GeS₂ (space group P4₂/nmc) | r²SCAN+rVV10 and r²SCAN | electron polaron coupling constant α 0.552 | polaron binding energy for electrons 20 meV | electron-polaron mass m_pol 0.27 m₀ | hole–LO-phonon Fröhlich coupling α_h 1.40 | hole polaron binding energy 51 meV | h⁺ polaron eff. mass 1.8 m₀
Cr₉O₂S₂₂Sr₆ (space group R3̄), temp. 300 K | r2SCAN meta-GGA (remark: metallic, and in good metals electrons carry most of the heat; the lattice part leaves out scattering by electrons, so may be too high) | lattice component of thermal conductivity (κ_l) 1.0 W/mK | isotope-pure lattice thermal conductivity (LTC) 1.0 W/mK | phonon thermal conductivity κ_ph in grains of size 100 nm 0.88 W/mK | thermal diffusivity α (lattice only) 0.58 mm²/s | volumetric heat capacity at constant volume 1.79 MJ/(m³ K) | heat-capacity-weighted anharmonic phonon linewidth as a percentage of frequency 2.6
NbS₄Tl₃ (space group I4̄3m), hole transport | HSE06+SOC | Seebeck coefficient (1e+18 cm⁻³ doping, 600 K) 731 uV/K | Seebeck coefficient (1e+19 cm⁻³ doping, 600 K) 533 uV/K | Seebeck coefficient (1e+20 cm⁻³ doping, 600 K) 336 uV/K | Seebeck coefficient (1e+21 cm⁻³ doping, 600 K) 146 uV/K
O₆TiV₂ (space group Cm) | r²SCAN+U and HSE06 (remark: signs depend on the cell's orientation) | piezoelectric strain constant d31 -0.4 pC/N | piezoelectric strain constant d32 -0.4 pC/N | piezoelectric strain constant d33 -7.3 pC/N | piezoelectric strain constant d35 -9.4 pC/N
half-Heusler BiDyNi, n-type conduction | r²SCAN+SOC (remark: The undoped crystal's own electrons and holes change the coefficient by 10 μV/K or more up to 10¹⁸ per cm³ at 300 K, up to 10¹⁹ at 600 K and up to 10²⁰ at 900 K, and the second set's often at heavier doping and lower temperature too. Those values hang on the gap, and on giving electrons and holes the same relaxation time. In the DFT code and without spin-orbit coupling, HSE06 gives these bands a gap of 0.31 eV) | Seebeck coefficient (1e+18 cm⁻³ doping, 300 K) -476 uV/K | Seebeck coefficient (1e+19 cm⁻³ doping, 300 K) -416 uV/K | Seebeck coefficient (1e+20 cm⁻³ doping, 300 K) -220 uV/K | Seebeck coefficient (1e+21 cm⁻³ doping, 300 K) -59 uV/K
Al₂BaGeS₆ (space group P1), hole transport | r²SCAN+SOC | Seebeck coefficient (1e+18 cm⁻³ doping, 300 K) 656 uV/K | Seebeck coefficient (1e+19 cm⁻³ doping, 300 K) 459 uV/K | Seebeck coefficient (1e+20 cm⁻³ doping, 300 K) 270 uV/K | Seebeck coefficient (1e+21 cm⁻³ doping, 300 K) 114 uV/K
HfMn₂Se₆ (space group C2/m) | r²SCAN+rVV10 | phonon contribution to the Helmholtz free energy (T = 50 K) 29 meV atom⁻¹ | phonon contribution to the Helmholtz free energy (T = 100 K) 24 meV atom⁻¹ | phonon contribution to the Helmholtz free energy (T = 200 K) 4 meV atom⁻¹ | phonon contribution to the Helmholtz free energy (T = 298 K) -28 meV atom⁻¹ | phonon contribution to the Helmholtz free energy (T = 600 K) -167 meV atom⁻¹ | phonon contribution to the Helmholtz free energy (T = 1000 K) -412 meV atom⁻¹
AgAlMg₂Se₄ (space group I4̄2m) | HSE06 hybrid DFT | ε_inf 4.95 | RI 2.23 | linear birefringence 0.048 | optical reflectivity at photon energies below E_g 0.144 | high-frequency polarizability α_∞ 27.3 Å³ per formula unit
Ag₆F₁₂Hf (space group R3̄) | r2SCAN meta-GGA | avg. on-site spring constant k of Ag 92 N/m | avg. on-site spring constant k of Hf 437 N/m | avg. on-site spring constant k of F 76 N/m
Au₂BaTe₂ (space group I4₁/amd) | r²SCAN+SOC | intrinsic carrier density at 600 K 3.8e+14 cm^-3 | intrinsic carrier density at 900 K 3.9e+16 cm^-3
LaRbSSe (space group R3m) | r²SCAN+rVV10 | average frequency weighted by the Rb partial VDOS 79 cm-1 | average frequency weighted by the La partial VDOS 110 cm-1 | average frequency weighted by the Se partial VDOS 122 cm-1 | average frequency weighted by the S partial VDOS 192 cm-1
CuAlSnS4 (space group Imma) | r2SCAN meta-GGA | theoretical bandgap energy 0.86 eV